[r2SCAN] monoclinic Ag6SeS2 (C2/m, monoclinic): 4d-projected electron count per Ag site in the occupied bands = 9.8, centre of gravity of the occupied Ag 4d states with respect to the top of the valence band = -4.18 eV, 4p-projected electron count per Se site in the occupied bands = 4.9, centre of gravity of the occupied Se 4p states with respect to the top of the valence band = -3.08 eV, 3p-projected electron count per S site in the occupied bands = 4.9, centre of gravity of the occupied S 3p states with respect to the top of the valence band = -3.32 eV
[r2SCAN] Ba2Ga3Te6O16F5 (P4/mbm): 5s-projected electron count per Te site in the occupied bands = 1.4, centre of gravity of the occupied Te 5s states with respect to the top of the valence band = -7.86 eV, 5p-projected electron count per Te site in the occupied bands = 1.9, centre of gravity of the occupied Te 5p states with respect to the top of the valence band = -3.84 eV, 2p-projected electron count per O site in the occupied bands = 5.0, centre of gravity of the occupied O 2p states with respect to the top of the valence band = -2.28 eV
[r2SCAN] TaMn2Pd9 (P4/mmm): 5d-projected electron count per Ta site in the occupied bands = 3.6, Ta 5d-band center vs. EF (occupied states) = -3.49 eV, 3d-projected electron count per Mn site in the occupied bands = 5.4, Mn 3d-band center vs. EF (occupied states) = -2.97 eV, 4d-projected electron count per Pd site in the occupied bands = 9.3, Pd 4d-band center vs. EF (occupied states) = -2.91 eV
[r2SCAN] SrHf2Pt2 (I4/mmm): 5d-projected electron count per Hf site in the occupied bands = 3.1, Hf 5d-band center vs. EF (occupied states) = -2.62 eV, 5d-projected electron count per Pt site in the occupied bands = 8.9, Pt 5d-band center vs. EF (occupied states) = -4.34 eV
[r2SCAN] Cr3RhIr2 (Imma): 3d-projected electron count per Cr site in the occupied bands = 4.9, Cr 3d-band center vs. EF (occupied states) = -2.02 eV, 4d-projected electron count per Rh site in the occupied bands = 8.3, Rh 4d-band center vs. EF (occupied states) = -2.84 eV, 5d-projected electron count per Ir site in the occupied bands = 7.9, Ir 5d-band center vs. EF (occupied states) = -3.23 eV
[r2SCAN+rVV10] monoclinic C3H10N2O3 (P21/c, monoclinic): 2p-projected electron count per C site in the occupied bands = 2.5, centre of gravity of the occupied C 2p states with respect to the top of the valence band = -5.12 eV, 1s-projected electron count per H site in the occupied bands = 0.5, centre of gravity of the occupied H 1s states with respect to the top of the valence band = -5.98 eV, 2p-projected electron count per O site in the occupied bands = 4.9, centre of gravity of the occupied O 2p states with respect to the top of the valence band = -2.78 eV
[r2SCAN] rhombohedral Mg2RhZn3 (R-3m, rhombohedral): 4d-projected electron count per Rh site in the occupied bands = 8.9, Rh 4d-band center vs. EF (occupied states) = -2.38 eV, 3d-projected electron count per Zn site in the occupied bands = 10, Zn 3d-band center vs. EF (occupied states) = -7.57 eV
[r2SCAN] tetragonal Ni5Zn2Ga (I4/mmm, tetragonal): 3d-projected electron count per Ni site in the occupied bands = 9.0, Ni 3d-band center vs. EF (occupied states) = -1.83 eV, 3d-projected electron count per Zn site in the occupied bands = 10, Zn 3d-band center vs. EF (occupied states) = -7.52 eV, 4s-projected electron count per Ga site in the occupied bands = 1.3, Ga 4s-band center vs. EF (occupied states) = -7.65 eV
[r2SCAN+rVV10] monoclinic Cs4OIBr (P21/m, monoclinic): 4p-projected electron count per Br site in the occupied bands = 5.8, centre of gravity of the occupied Br 4p states with respect to the top of the valence band = -2.83 eV
[r2SCAN] orthorhombic Sc6MgNi2 (Immm, orthorhombic): 3d-projected electron count per Sc site in the occupied bands = 1.9, Sc 3d-band center vs. EF (occupied states) = -1.22 eV, 3d-projected electron count per Ni site in the occupied bands = 8.9, Ni 3d-band center vs. EF (occupied states) = -2.27 eV
[r2SCAN] orthorhombic Ni2InSn2 (Pmmn, orthorhombic): 5s-projected electron count per Sn site in the occupied bands = 1.4, Sn 5s-band center vs. EF (occupied states) = -8.10 eV, 5p-projected electron count per Sn site in the occupied bands = 2.7, Sn 5p-band center vs. EF (occupied states) = -4.13 eV
[r2SCAN] monoclinic LaFeGeSi (P21/m, monoclinic): 5d-projected electron count per La site in the occupied bands = 2.3, La 5d-band center vs. EF (occupied states) = -2.69 eV, 4f-projected electron count per La site in the occupied bands = 0.2, La 4f-band center vs. EF (occupied states) = -1.77 eV, 3d-projected electron count per Fe site in the occupied bands = 6.9, Fe 3d-band center vs. EF (occupied states) = -2.20 eV
[r2SCAN] tetragonal Sr2RhAgC (P4/mmm, tetragonal): 4d-projected electron count per Rh site in the occupied bands = 8.3, Rh 4d-band center vs. EF (occupied states) = -2.44 eV, 4d-projected electron count per Ag site in the occupied bands = 9.9, Ag 4d-band center vs. EF (occupied states) = -4.79 eV, 2p-projected electron count per C site in the occupied bands = 3.5, C 2p-band center vs. EF (occupied states) = -2.71 eV
[r2SCAN] orthorhombic perovskite PrGaO3: 2p-projected electron count per O site in the occupied bands = 4.9, centre of gravity of the occupied O 2p states with respect to the top of the valence band = -1.72 eV
[r2SCAN+rVV10] Rb2CrTiS4 (Fddd): 4p-projected electron count per Rb site in the occupied bands = 6.0, centre of gravity of the occupied Rb 4p states with respect to the top of the valence band = -11.54 eV, 3d-projected electron count per Cr site in the occupied bands = 4.8, centre of gravity of the occupied Cr 3d states with respect to the top of the valence band = -2.27 eV, 3d-projected electron count per Ti site in the occupied bands = 2.7, 3p-projected electron count per S site in the occupied bands = 4.8
[r2SCAN] monoclinic HfPd8Ga2 (C2/m, monoclinic): 4p-projected electron count per Ga site in the occupied bands = 2.1, Ga 4p-band center vs. EF (occupied states) = -3.80 eV
[r2SCAN+rVV10] monoclinic C6H8MnO4 (C2/c, monoclinic): 3d-projected electron count per Mn site in the occupied bands = 5.2, centre of gravity of the occupied Mn 3d states with respect to the top of the valence band = -1.72 eV, 1s-projected electron count per H site in the occupied bands = 0.7, centre of gravity of the occupied H 1s states with respect to the top of the valence band = -5.27 eV, 2p-projected electron count per C site in the occupied bands = 2.6, centre of gravity of the occupied C 2p states with respect to the top of the valence band = -5.64 eV
[r2SCAN] tetragonal Fe2Rh4GaAl (P4/mmm, tetragonal): 4p-projected electron count per Ga site in the occupied bands = 2.4, Ga 4p-band center vs. EF (occupied states) = -4.53 eV, 3p-projected electron count per Al site in the occupied bands = 2.3, Al 3p-band center vs. EF (occupied states) = -4.47 eV
[r2SCAN] MnV4S8 (F-43m): 3d-projected electron count per Mn site in the occupied bands = 5.3, centre of gravity of the occupied Mn 3d states with respect to the top of the valence band = -2.84 eV, 3d-projected electron count per V site in the occupied bands = 3.7, centre of gravity of the occupied V 3d states with respect to the top of the valence band = -2.47 eV, 3p-projected electron count per S site in the occupied bands = 4.6, centre of gravity of the occupied S 3p states with respect to the top of the valence band = -3.37 eV
[r2SCAN] orthorhombic CeEu2Si4 (Immm, orthorhombic): 5d-projected electron count per Ce site in the occupied bands = 2.3, Ce 5d-band center vs. EF (occupied states) = -2.42 eV, 4f-projected electron count per Ce site in the occupied bands = 1.1, Ce 4f-band center vs. EF (occupied states) = -0.31 eV, 5d-projected electron count per Eu site in the occupied bands = 1.8, Eu 5d-band center vs. EF (occupied states) = -2.40 eV
[r2SCAN] monoclinic Ba7In2Se6F8 (C2/m, monoclinic): 5p-projected electron count per Ba site in the occupied bands = 5.9, centre of gravity of the occupied Ba 5p states with respect to the top of the valence band = -11.79 eV, 5s-projected electron count per In site in the occupied bands = 1.0, centre of gravity of the occupied In 5s states with respect to the top of the valence band = -5.80 eV, 5p-projected electron count per In site in the occupied bands = 1.4, centre of gravity of the occupied In 5p states with respect to the top of the valence band = -3.44 eV
[r2SCAN+rVV10] hexagonal Cs3Te2S (P-62m, hexagonal): 3p-projected electron count per S site in the occupied bands = 4.9, centre of gravity of the occupied S 3p states with respect to the top of the valence band = -2.06 eV
[r2SCAN] hexagonal Ca3NiGa3Ge2 (P-62m, hexagonal): 3d-projected electron count per Ni site in the occupied bands = 8.9, Ni 3d-band center vs. EF (occupied states) = -1.52 eV, 4s-projected electron count per Ga site in the occupied bands = 1.2, Ga 4s-band center vs. EF (occupied states) = -6.21 eV, 4p-projected electron count per Ga site in the occupied bands = 2.5, Ga 4p-band center vs. EF (occupied states) = -2.89 eV
[r2SCAN] orthorhombic PaIrS4 (Cccm, orthorhombic): 6d-projected electron count per Pa site in the occupied bands = 2.7, 5f-projected electron count per Pa site in the occupied bands = 1.7, centre of gravity of the occupied Pa 5f states with respect to the top of the valence band = -1.49 eV, 5d-projected electron count per Ir site in the occupied bands = 7.5, centre of gravity of the occupied Ir 5d states with respect to the top of the valence band = -2.93 eV, 3p-projected electron count per S site in the occupied bands = 4.3